amorphous SiO2 with 4.1 OH/nm², reaction [C2H3O2]* + Ti(NMe2)4 → NMe2* + [C2H3O2]Ti(NMe2)3 (Ti(NMe2)4 = tetrakis(dimethylamido)titanium) at a full inhibitor layer of acetic acid (bound by AcOH + OH* → C2H3O2* + H2O; 3.4 per nm²), less one molecule per cell,, 1.45 nm² surface unit cell / ωB97M-V//r2SCAN+rVV10 (remark: not checked against measurements; one patch of a glass that a learned potential made; the slab has a lower form) / reaction energy (from the separated reactants to the adsorbed products): -1.41 eV
a Si vacancy near the interface of SiO2 on Si(110), 4.7 Å into the Si from interface 1, at a site bonded to 4 Si, Fermi level at the VBM of Si, against Si / HISS (remark: one site in one model; not checked against measurements) / formation energy (charge 0): 4.56 eV / formation energy (charge -1): 5.50 eV / formation energy (charge -2): 6.90 eV
amorphous HfO2 with 6.7 OH/nm², reaction O-H* + Ru(EtCp)2 → O-Ru(EtCp)* + EtCpH (Ru(EtCp)2 = bis(ethylcyclopentadienyl)ruthenium) at a full inhibitor layer of ethanol (bound by EtOH + OH* → C2H5O* + H2O; 5.9 per nm²), less one molecule per cell,, 10 Pa gas pressure, 1.19 nm² cell / transition-state theory on r2SCAN+rVV10 (remark: not checked against measurements; one patch of a glass that a learned potential made; with estimated vibrations) / Arrhenius activation energy of desorption of the gaseous product (250 °C): 0.69 eV / log10 of the prefactor of desorption of the gaseous product in s⁻¹ (250 °C): 18.7 / log10 of the rate constant of desorption of the gaseous product in s⁻¹ (250 °C): 12.1
non-crystalline In–Ga–Zn oxide with [In]:[Ga]:[Zn] = 1:1:2, In atom (neighbours O at 2.07, 2.08, 2.11 and 2.12 Å; nearest metal Zn at 2.91 Å; 4.34 Å from the defect) at an O vacancy holding one H (charge 0; as H on metal; the missing O was bonded to 1 In, 1 Ga and 2 Zn; nearest metals In at 2.0 Å, In at 2.0 Å, Zn at 2.1 Å, Ga at 2.6 Å and Zn at 3.3 Å) / LAK on r2SCAN geometries (remark: a learned potential made the glass; it may ionize in a larger cell; this form is never the stable one in HSE06) / net s spin on the atom (in its PAW sphere): 0.004 electrons / net p spin on the atom (in its PAW sphere): 0.000 electrons / net d spin on the atom (in its PAW sphere): 0.000 electrons